WC run on Ni2SeO in P4/mmm, #123, at 7.5 GPa finished: N(E) within ~0.2 eV of EF = 0.846 states/eV per atom, mean magnitude of the group velocity on the Fermi surface = 4.725 10⁵ m/s, maximum site-projected spin moment = 0.001 Bohr magnetons
LDA run on Ag3In3Sn2 in Pmm2, #25, at 4 GPa finished: N(E) within ~0.2 eV of EF = 0.357 states/eV per atom
PW91 run on LaIn3 in Pm-3m, #221 finished: N(E) within ~0.2 eV of EF = 0.526 states/eV per atom, mean magnitude of the group velocity on the Fermi surface = 5.930 10⁵ m/s, Voigt–Reuss–Hill shear modulus = 27.25 GPa, polycrystalline Young's modulus (Hill) = 69.27 GPa, c11 = 83.16 GPa, c12 = 34.07 GPa
PBEsol run on tricopper germanide (Cu3Ge) in P-6m2, #187, +1.5% biaxial strain in the (0001) plane, other dimensions held finished: N(E) within ~0.2 eV of EF = 0.291 states/eV per atom, mean magnitude of the group velocity on the Fermi surface = 9.779 10⁵ m/s, average in-plane stress (tensile positive) = 3.954 GPa
PBE run on gold monosulfide (AuS) in P63mc, #186 finished: N(E) within ~0.2 eV of EF = 0.676 states/eV per atom, mean magnitude of the group velocity on the Fermi surface = 4.706 10⁵ m/s
r²SCAN run on TiPdSi2 in Pmc21, -3.6% uniaxial strain along [001] finished: N(E) within ~0.2 eV of EF = 0.362 states/eV per atom, strain energy = 5.674 meV atom⁻¹, stress along the uniaxial loading direction (positive for tension) = -3.670 GPa
optB88-vdW run on Ti4InAlO2 in P-6m2, #187, -1.6% biaxial strain in the (10-10) plane finished: N(E) within ~0.2 eV of EF = 0.631 states/eV per atom
PBE+D4 run on Cu2NBr in P-4m2, #115 finished: N(E) within ~0.2 eV of EF = 0.527 states/eV per atom, mean magnitude of the group velocity on the Fermi surface = 4.309 10⁵ m/s
PBE+D3(BJ) run on NbMoS3Se in P3m1, at 4.5 GPa finished: N(E) within ~0.2 eV of EF = 0.429 states/eV per atom
PBE run on CaIn in Pm-3m, +1% uniaxial strain along [111] finished: N(E) within ~0.2 eV of EF = 0.502 states/eV per atom, mean magnitude of the group velocity on the Fermi surface = 8.740 10⁵ m/s, strain energy = 0.594 meV atom⁻¹, stress along the uniaxial loading direction (positive for tension) = 0.718 GPa
r²SCAN run on ordered Hf0.25Ti0.75N in R-3m, #166, +2% uniaxial strain along [0001], other dimensions held finished: N(E) within ~0.2 eV of EF = 0.380 states/eV per atom, strain energy = 5.925 meV atom⁻¹, stress along the uniaxial loading direction (positive for tension) = 9.771 GPa
LDA run on MoCu5 in Cm, on the lattice of MoRu5 finished: N(E) within ~0.2 eV of EF = 0.723 states/eV per atom
PBEsol run on NbP in P-6m2 finished: N(E) within ~0.2 eV of EF = 0.253 states/eV per atom, Voigt–Reuss–Hill shear modulus = 120.6 GPa, polycrystalline Young's modulus (Hill) = 301.2 GPa, c11 = 280.3 GPa, c12 = 120.6 GPa, c13 = 157.8 GPa
PW91 run on hafnium indium carbide (Hf2InC) in P63/mmc, #194, on the lattice of Nb2InC finished: N(E) within ~0.2 eV of EF = 0.259 states/eV per atom
rev-vdW-DF2 run on TiPtS2Se2 in P2/m, #10, on the lattice of SnPtS2Se2 (remark: doubtful) finished: N(E) within ~0.2 eV of EF = 0.326 states/eV per atom
PBE run on rock salt hafnium mononitride finished: N(E) within ~0.2 eV of EF = 0.307 states/eV per atom, mean magnitude of the group velocity on the Fermi surface = 10.73 10⁵ m/s, Voigt–Reuss–Hill shear modulus = 162.6 GPa, polycrystalline Young's modulus (Hill) = 406.3 GPa, c11 = 586.2 GPa, c12 = 112.5 GPa [observed: shear modulus = 202 GPa (cubic), Young's modulus = 411 GPa (rock salt), C11 = 679 GPa (rock salt), C12 = 119 GPa (rock salt)]
LDA (VWN) run on hcp elemental silver in P63/mmc, #194, -3% biaxial strain in the (0001) plane finished: N(E) within ~0.2 eV of EF = 0.283 states/eV per atom, mean magnitude of the group velocity on the Fermi surface = 13.32 10⁵ m/s
r²SCAN run on Bi3AsSe2S in Cm, #8, at 8 GPa finished: N(E) within ~0.2 eV of EF = 0.456 states/eV per atom
LDA run on PdPtCo2O4 in C2/m, #12, +2% biaxial strain in the (010) plane, other dimensions held finished: N(E) within ~0.2 eV of EF = 0.208 states/eV per atom, average in-plane stress (tensile positive) = 12.96 GPa
vdW-DF-C09 run on yttrium tritelluride (YTe3) in Cmcm, #63, +3% shear strain between [010] and [001] finished: N(E) within ~0.2 eV of EF = 0.242 states/eV per atom
r2SCAN+rVV10 run on ScB2N3 in Fmm2, #42 finished: N(E) within ~0.2 eV of EF = 0.192 states/eV per atom
WC run on LaFe2Si2 in I4/mmm, #139, on the lattice of LaRu2Si2 finished: N(E) within ~0.2 eV of EF = 0.657 states/eV per atom
PBE run on IrPdSi2 in Pmn21, #31, +1.5% biaxial strain in the (001) plane finished: N(E) within ~0.2 eV of EF = 0.187 states/eV per atom, strain energy = 6.209 meV atom⁻¹, average in-plane stress (tensile positive) = 4.438 GPa
PW91 run on WNbC2 in Pmm2, #25, on the lattice of WVC2 finished: N(E) within ~0.2 eV of EF = 0.528 states/eV per atom, mean magnitude of the group velocity on the Fermi surface = 4.170 10⁵ m/s